First-principles data

| compound | system | theory | remark | result |
|---|---|---|---|---|
| intermediate in the aqueous cleavage of the Si-H bond of Si-H on the dimer of a nine-atom cage cut from Si(100) and capped with H (a cluster model of silicon) by NH2O⁻ | 3 further explicit waters, etchant at 1 mol/L, associative path; at this point: adduct | ωB97M-V/SMD//B3LYP-D4 | - | WBI(Si–H_leaving) 0.88; intrinsic atomic orbital (IAO) charge on the Si center 0.36 e; leaving H atom charge (IAO) -0.15 e; WBI of the newly formed Si–O bond 0.35 |
| amorphous indium zinc oxide with an atomic In:Zn ratio of 1:1 | O atom (bonded to 3 In; 3.22 Å from the defect) at an O vacancy holding two H (charge +2; as one H on metal and a hydroxyl; the missing O was bonded to 3 In and 1 Zn; nearest metals Zn at 1.8 Å, In at 2.2 Å, In at 2.3 Å, In at 2.8 Å and In at 3.0 Å) | r2SCAN meta-GGA | such values missed their lab check; a learned potential made the glass | ¹⁷O quadrupole coupling constant (C_Q) 4.32 MHz; EFG asymmetry parameter η 0.37 |
| O-vacancy center plus extra N in the near-interface region of the Al2O3/Ge(001) structure | 0.4 Å into amorphous Al2O3 from interface 1, the upper Ge(001) face against Al2O3 | HISS | one site in one model; the same calculation in HSE06 missed its lab check | thermodynamic transition level ε(+1/0) relative to the Ge valence band maximum 0.03 eV; thermodynamic transition level ε(0/-1) relative to the Ge valence band maximum 0.31 eV |
| W at the coincidence interface of Ir(111) with two sheets of graphene | one solute in every 0.83 nm², 13:16 surface cells coincident, 13.9° twist, graphene lattice strained by -0.5% and -0.5% | RPBE+D4 | not checked against measurements; an idealized interface, with no sites tried inside the graphene | solute binding energy at the most stable site relative to a substitutional site in bulk Ir, negative if bound -0.35 eV |
| amorphous In-Ga-Zn oxide (In:Ga:Zn = 5:1:6) | Zn atom (bonded to 4 O; 3.22 Å from the defect) at an O vacancy holding one H (charge +1; as H on metal; the missing O was bonded to 4 Zn; nearest metals Zn at 1.9 Å, Zn at 1.9 Å, Zn at 1.9 Å, Zn at 2.2 Å and Ga at 3.4 Å) | r2SCAN meta-GGA | not checked against measurements; a learned potential made the glass; without the cell's charged background, about 0.2 eV higher per unit of positive charge; with the core hole its sign may differ | initial-state ΔBE(Zn 1s) vs. the Zn mean in the defect-free film 0.10 eV; change in the atom's initial-state Zn 1s binding energy on introducing the defect -0.09 eV |
| C vacancy with added 3 H near the interface of nitrided SiO2 on the polar faces of 4H-SiC | 3.8 Å into 4H-SiC from interface 1, Si face (0001) of 4H-SiC against nitrided SiO2 | TASK | one site in one model; a metastable level in HSE06; the same calculation in HSE06 missed its lab check | Et − Ev (+3/+2), 4H-SiC 0.86 eV |
| Bi_6 supported on non-terminated Ge(100) with a p(2×2) buckled-dimer structure | minimum-energy configuration found, non-reacted with the surface | rev-vdW-DF2 | the same calculation in r2SCAN+rVV10 missed its lab check | Eb = (E_slab + n E_atom − E_cluster/slab)/n 3.09 eV; energy to split into supported clusters of 4 and 2 atoms 0.30 eV; energy to split into supported clusters of 3 and 3 atoms 1.01 eV |
| clean (110) surface of GaAs | surface Ga atom (bonded to 3 As, and to N of the adsorbate; 0.4 Å below the adsorbate-free surface's top heavy atom) beside the adsorbed product of the step N2H4 → NHNH2* + H* (N2H4 dissociates at a bond to H), surface concentration Γ = 0.74 nm⁻² | HSE06 ΔSCF on r2SCAN+rVV10 geometries | its lab check passed, but had no case like this; the product may have lower forms | Ga 2p3/2 core-level shift with respect to the substrate line 0.35 eV |
| magnesium on the Al sublattice at the Σ3 (111)[1-10] symmetric tilt grain boundary in RuAl with the CsCl structure | areal solute density 1.62 atoms/nm² | r2SCAN meta-GGA | not checked against measurements | segregation energy relative to the equivalent site in bulk RuAl (negative if bound), most stable site -1.07 eV |
| oxygen-deficient antipolar Pbca Hf0.5Zr0.5O2 with cation fractions of 3.12% La and 3.12% Gd compensated by vacancies at 1.56% of the oxygen positions | unstressed, disorder represented by a single Hf15Zr15LaGdO63 quasirandom cell | HSE06 on r2SCAN+rVV10 geometries | not checked against measurements; 4f levels left out | shift of the highest occupied level from its position in the polar Pca2_1 phase, using anion alignment -0.09 eV; CBM relative to the polar Pca21 phase's CBM, anion-aligned 0.26 eV |
| bond-breaking step that turns adsorbed CH3N(CH3)CH2CH into adsorbed CH3N(CH3)CHCH plus hydrogen adatom on Co/Si-terminated CoSi2(110) | - | harmonic transition-state theory on RPBE//rev-vdW-DF2 | - | log10 of the forward rate constant in s⁻¹ at 200 °C 5.2; log10 of the forward rate constant in s⁻¹ at 300 °C 6.6; log10 of the forward rate constant in s⁻¹ at 400 °C 7.6; lg(k_rev/s⁻¹) at 300 °C, site-normalised, unit coverages 3.8 |
| borosilicate glass (BSG) with 4 B atoms per 15 Si atoms (Si30B8O72 cell) | reaction Si-O + NH3 → Si-NH2 + H-O of one molecule with one Si-O bond, one representative site, d(Si–O) = 1.61 Å, ∠Si–O–Si = 148°, attacked Si bound to 4 O, leaving O to 2 Si | PBE0-D3(BJ) on r2SCAN+rVV10 geometries | barely checked against measurements; the glass is a bond-switching model; probably about 0.2 eV too low, to judge by coupled cluster on molecules | energy of the activated complex relative to the free gas and the bare glass 1.53 eV; ETS − E(lowest state of the molecule beside the bond) 1.95 eV |
| reaction Al(N(CH3)2)(Me-amd)* → Al(N(CH3)2)* + Me-amd* on Al/Cu-terminated η2-CuAl(001) (axes b < c < a) | Me-amd: N,N'-dimethylacetamidinate | rev-vdW-DF2 | this method missed its lab check; the saddle has no imaginary mode on a rigid slab; DFT didn't follow the whole path | forward activation barrier from the adsorbed reactant 1.09 eV |
| silicon | substitutional beryllium, net charge -1, electron spin 1/2, roughly Cs local symmetry | PBEsol on HSE06 geometries | probably depends on the cell's size | total beryllium spin population 0.07 electrons; total silicon spin population 0.93 electrons |
| gas-phase protonolysis TS for Ta(OH)F4 + H2O → Ta(OH)2F3 + HF | singlet pathway | ωB97X-D3(BJ) | - | breaking Ta–F bond length 2.88 Å; MBO(Ta–F) for the breaking bond 0.13; breaking H–O bond length 1.73 Å; MBO(H–O) for the breaking bond 0.08; interatomic distance R(Ta-O) of the incipient bond 1.95 Å; Mayer bond index for the forming Ta-O bond 0.99 |
| amorphous In-Ga-Zn-O (In:Ga:Zn = 3:2:1) | O atom (bonded to 2 In and 2 Ga at 1.94 to 2.29 Å), defect-free, melt-quenched sample 7 | LAK on r2SCAN geometries | such values missed their lab check; a learned potential made the glass | ¹⁷O quadrupole coupling constant (C_Q) -2.78 MHz |